Crystal & Symmetry & Case & Method & Result \\
\hline
triclinic Zr$_2$Ni$_2$P$_3$ & P$\bar{1}$, no. 2 & $\mathrm{Au_{Ni}}$ (site 1 of 2), sublattice concentration 1/8 & PET-OMat-S (machine-learned potential) & substitutional energy 1.72 eV \\
CoSn4 & I41/acd & - & MACE-MPA-0 (machine-learned potential) & E$_f$ -0.05 eV atom⁻¹ \\